GGA-PBEsol gives a neutral v_Hf center in trigonal VTiHfN₃ (space group #156) (24-atom cell) a D(E) averaged from about 0.4 eV below to about 0.4 eV above EF of 0.390 states/eV per atom.